Computed values

SCAN run on chalcopyrite CuAlSe2, +0.5% uniaxial strain parallel to [001] finished: energy relative to the unstrained cell = 0.074 meV/atom, uniaxial stress, positive in tension = 0.258 GPa
MACE-MPA-0 (machine-learned potential) run on BaCuBiS3 (space group P21/m), -0.75% uniaxial strain along [010] finished: energy relative to the unstrained cell = 0.325 meV/atom, uniaxial stress, positive in tension = -0.535 GPa
r²SCAN+rVV10 run on SiH4 (space group I-43m), -0.8% biaxial strain in the (111) plane finished: energy relative to the unstrained cell = 0.245 meV/atom, mean in-plane stress, positive in tension = -0.117 GPa
PET-OMAD-S (machine-learned potential) run on tetragonal Hf3ZrO8 (space group I-42m), -2% (001) biaxial strain finished: energy relative to the unstrained cell = 15.95 meV/atom, mean in-plane stress, positive in tension = -12.16 GPa
r²SCAN+rVV10 run on CsCl-type IrAl, +0.75% (111) biaxial strain finished: energy relative to the unstrained cell = 2.306 meV/atom, mean in-plane stress, positive in tension = 3.670 GPa
GGA-PBEsol run on HfSiSe (space group P4/nmm), +1% biaxial strain in the (100) plane finished: energy relative to the unstrained cell = 2.105 meV/atom, mean in-plane stress, positive in tension = 2.164 GPa
r²SCAN run on cubic Mn4N (space group Pm-3m), +1.6% strain along [111], no Poisson relaxation (remark: doubtful) finished: energy relative to the unstrained cell = 1.939 meV/atom, uniaxial stress, positive in tension = 3.093 GPa
PET-OMAD-S (machine-learned potential) run on tetragonal Hg4ZnSeTe4 (space group I-4m2), -1% (001) biaxial strain finished: energy relative to the unstrained cell = 0.743 meV/atom, mean in-plane stress, positive in tension = -0.372 GPa
MACE-MPA-0 (machine-learned potential) run on tetragonal MgCd2Zn2O5 (space group I-4m2), -0.8% (001) biaxial strain finished: energy relative to the unstrained cell = 0.456 meV/atom, mean in-plane stress, positive in tension = -0.650 GPa
r²SCAN run on orthorhombic In6TaVO8 (space group Pmm2), -1.6% (001) biaxial strain finished: energy relative to the unstrained cell = 2.199 meV/atom, mean in-plane stress, positive in tension = -1.107 GPa
MACE-MPA-0 (machine-learned potential) run on tetragonal Ru2NiAl3 (space group P4/mmm), +0.8% uniaxial strain parallel to [001] finished: energy relative to the unstrained cell = 0.736 meV/atom, uniaxial stress, positive in tension = 2.220 GPa
PET-OMAD-S (machine-learned potential) run on orthorhombic Mg4SSe3 (space group Amm2), +3.6% (001) biaxial strain finished: energy relative to the unstrained cell = 7.077 meV/atom, mean in-plane stress, positive in tension = 1.347 GPa
rVV10 run on trigonal Zr2HfS2Se4 (space group P3m1), -1.5% (0001) biaxial strain finished: energy relative to the unstrained cell = 5.051 meV/atom, mean in-plane stress, positive in tension = -2.147 GPa
GGA-PBEsol run on rhombohedral AuVF6 (space group R-3), +3% uniaxial strain parallel to [0001] finished: energy relative to the unstrained cell = 0.206 meV/atom, uniaxial stress, positive in tension = 0.378 GPa
mBEEF run on Mg2LaAs2 (space group P-3m1), +3% biaxial strain in the (0001) plane (remark: doubtful) finished: energy relative to the unstrained cell = 14.62 meV/atom
PET-OMat-S (machine-learned potential) run on orthorhombic Ge3SeTe2 (space group Pmmn), -2.4% uniaxial strain parallel to [100] finished: energy relative to the unstrained cell = 2.484 meV/atom, uniaxial stress, positive in tension = -1.286 GPa